Computed values

Task: estimate the MS2 result for NiFe2OsB4 (Pm) (remark: doubtful: it includes the strain energy of another functional's geometry).
Answer: mixing energy relative to OsFe3B4 and OsNi3B4 in the Pm structure -19.72 meV/atom